Calculated properties

[r2SCAN] Ir2BiO6 in P-31m (remark: not the ground state): lattice parameter a = 5.275 Å, unit-cell parameter c = 4.788 Å, mass per unit volume = 9.924 g cm⁻³, average nearest-neighbor distance = 2.021 Å, minimum atomic pair distance r_min = 1.980 Å
[r²SCAN+D3(BJ)] Bi2O2ClBr in P4mm, Pb substituting for Bi (site 2 of 2), 1 in 8: lattice parameter a = 3.902 Å, unit-cell parameter c = 7.818 Å, average distance from the dopant site to its 4 nearest neighbors = 2.387 Å, relative change in volume per atom = 0.526 %